First-principles data

[HSE06] ferroelectric orthorhombic HfO₂, pair made of a F atom occupying an O lattice site and a N atom occupying an O lattice site, charge +1, spin 1/2, on the O site with 3 Hf at a mean 2.10 Å and the O site with 3 Hf at a mean 2.10 Å, about C1 symmetry, nucleus: F with 3 Hf at 2.13 to 2.34 Å, part of the defect, 2.86 Å from the atom with the most spin (remark: the electron may be partly the host's own; in a test radical the isotropic part was over 25% off the all-electron value): ¹⁹F principal hyperfine coupling constant (smallest in magnitude) = -3.63 MHz, intermediate-magnitude principal value of the ¹⁹F hyperfine tensor = -8.72 MHz, largest-magnitude principal value of the ¹⁹F hyperfine tensor = -9.68 MHz, core contribution to the ¹⁹F Fermi-contact hyperfine coupling = 0.56 MHz
[HSE06] Hf1 O4 Zr1 (Pc), pair made of an Al atom occupying a Hf lattice site and a F atom occupying an O lattice site, polar orthorhombic phase, Hf and Zr in alternate (001) planes, charge -1, spin 1/2, on the O site with 2 Hf and 1 Zr at a mean 2.11 Å, about C1 symmetry, nucleus: F with 1 Al at 1.93 Å, 1 Hf at 2.40 Å and 1 Zr at 2.56 Å, part of the defect, 2.56 Å from the atom with the most spin (remark: in a test radical the isotropic part was over 25% off the all-electron value): ¹⁹F principal hyperfine coupling constant (smallest in magnitude) = 50.5 MHz, intermediate-magnitude principal value of the ¹⁹F hyperfine tensor = 51.6 MHz, largest-magnitude principal value of the ¹⁹F hyperfine tensor = 65.7 MHz, core contribution to the ¹⁹F Fermi-contact hyperfine coupling = -0.94 MHz